Calculated properties

Compound; Functional; Remark; Transition-state energy relative to the adsorbed reactant [eV]
formation of cyclo[C(CCH)CHCHCHCH]* and H* from cyclo[C(CHCH)CHCHCHCH]* on the Mo(110) facet; r2SCAN+rVV10//rev-vdW-DF2; the same calculation in rev-vdW-DF2 missed its lab check; 0.60